Calculated properties

interstitial H near the interface of SiO2 on the polar faces of 4H-SiC, 4.1 Å into the amorphous SiO2 from interface 2, the C face, (000-1), of 4H-SiC against SiO2, bonded to 1 O at charge +1, bonded to 1 Si at charge -1 by HSE06 (remark: one site in one model; this method missed its lab check) → (+1/-1) charge transition level above the VBM of 4H-SiC 2.99 eV, energy of the 4H-SiC CBM above the +1/-1 transition level 0.15 eV, (+1/-1) charge transition level above the VBM of amorphous SiO₂ 5.18 eV, EC − Et (+1/-1, a-SiO₂) 2.29 eV